[As(C4H3O6)(OH)]⁻(aq), trigonal pyramidal, singlet, ligand bound by 1 alcohol O and 1 carboxyl O, protonated at alcohol O; ligand, in any protonation state: L-tartrate by ωB97M-V/SMD//B3LYP-D4 with no outer waters → intrinsic atomic orbital charge on As 1.42 e, intrinsic atomic orbital charge on the L-tartrate ligand -1.96 e, intrinsic atomic orbital charge on the hydroxide ligand -0.46 e, intrinsic atomic orbital charge on the most positive H 0.395 e
[AsO2(C6H4O2)]3− in water, trigonal pyramidal, singlet, ligand bound by 1 phenolic O; ligand, in any protonation state: catecholate by ωB97M-V/SMD//B3LYP-D4 with no outer waters → intrinsic atomic orbital charge on As 1.13 e, intrinsic atomic orbital charge on the catecholate ligand -1.65 e, mean intrinsic atomic orbital charge per oxo ligand -1.24 e